compound  symmetry  method  net magnetization [μB/atom]
Ru2 V1  Pnma, No. 62  r²SCAN  0.0
V10Si3O16  R-3m  r²SCAN  0.0
Mg2In2Se5  R3m  r2SCAN+U+rVV10  0.0
I2 Pb1  P63/mmc, No. 194  HSE06+D3  0.0
Ba3 O6 Ti1  I4/mcm, No. 140  r²SCAN  0.0
Al1 Fe1 V10  P-3m1, No. 164  r²SCAN  0.0
NiTiF8  Pmmn  r2SCAN+rVV10  0.0
Ir1 Li1 Pd3 Zn3  R-3m, No. 166  r²SCAN  0.0